compound; symmetry; case; method; result
orthorhombic ZrTaN₃; #73; -; DFT-r2SCAN; "calculated density 8.48 g/cm^3; signed distance to the hull of all other phases (positive above) -16 meV per atom; cohesive energy of the solid 7.14 eV per atom"
La3HgN; Pm-3m; -; DFT-r2SCAN; volume per atom 27 Å³ per atom
Cu4Te5Se; Pmmn; neutral Cu vacancy; DFT-r2SCAN; change in total supercell magnetisation on introducing a vacancy 0.00 μ_B
tetragonal Gd₂Ni₂O₅; #123; (102)-oriented surface; r2SCAN+U; surface energy γ 0.5 J m⁻²
HfSb2; C2/m; -; DFT-r2SCAN; ΔHf -0.4 eV per atom
monoclinic Cu₂HgGeSe₂S₂; #5; -; DFT-HSE06; calculated E_gap 0.8 eV
ReCo7Pd24; Pm-3m; -; DFT-r2SCAN; ΔHf 0.0 eV per atom
tetragonal AgCuZnGeTe₄; #82; -; r2SCANh; calculated E_gap 1.0 eV
Pt15AgSi8; I-4m2; -; DFT-r2SCAN; "shear elastic modulus 69 GPa; Young's modulus E 186 GPa"
orthorhombic Sr₃CdO₄; #65; -; DFT-HSE06; calculated E_gap 3.6 eV
monoclinic LiY₅Mo₂O₁₂; #8; -; r2SCAN+U; net spin moment 0.0 μB per atom
cubic NaBaAlH₆; #216; -; DFT-r2SCAN; ΔHf -0.4 eV per atom
Fe12Rh; R-3; (11-20) surface; DFT-r2SCAN; surface energy γ 2.5 J m⁻²
rhombohedral Hf₂CN; #166; (101̄4)-oriented surface; DFT-r2SCAN; surface energy γ 1.7 J m⁻²
Cu6TaNbS8; P-4m2; (100) surface; DFT-r2SCAN; surface energy γ 0.7 J m⁻²
monoclinic BaZr₅O₁₁; #14; (102̄)-oriented surface; DFT-r2SCAN; ionization potential (IP) 6.1 eV